Compound, Space group, Functional, Remark, Highest optical phonon frequency at Γ [1/cm]
orthorhombic ordered Ga0.2Sc0.8N, "Imm2, No. 44", DFT (PBEsol), without LO-TO splitting, 648
cubic GaCoFeHf, "F-43m, No. 216", DFT-LDA, without LO-TO splitting, 250